Simulation summary

| Formula | Symmetry | Functional | Formation energy [eV per atom] |
|---|---|---|---|
| In$_2$SnSe | I$\bar{4}$2d, No. 122 | hybrid DFT (HSE06) | -0.3 |